| compound | space group | case | theory | work function [eV] |
|---|---|---|---|---|
| RhNi3Si2 | Pmc21 | (010) surface, 6.9 Å film | r2SCAN+rVV10 | 4.74 |
| Al2 Ga3 Y1(11-20) slab | P-3m1, trigonal | 4.5 Å thick | vdW-DF-C09 | 3.95 |
| Ag8 Sb1(100) slab | I4/mmm, tetragonal | 4.3 Å thick | r2SCAN | 4.03 |
| Ag1 Au2 Sr1 Zn2(10-10) slab | P-3m1, trigonal | 7.7 Å thick | optB88-vdW | 4.26 |
| FeCo2Pt | P4mm | (110) surface, 3.7 Å film | PBEsol+SOC | 4.99 |
| CrB-type SrGe(001) slab | - | 10.3 Å thick | r2SCAN+SOC | 2.97 |
| Cu1 La1 Ni1 Y1(010) slab | Amm2, orthorhombic | 5.6 Å thick | r2SCAN | 3.35 |
| Mg1 Pd4 Pt1(010) slab | Cmmm, orthorhombic | 5.8 Å thick | HISS | 5.04 |